Calculated properties

Within vdW-DF2, P [R3̄m, #166] (ε = +2.4% along [0001], all other strain components zero) is found to have a strain energy Es of 0.762 meV atom⁻¹ and a uniaxial tensile stress (negative in compression) of 0.365 GPa.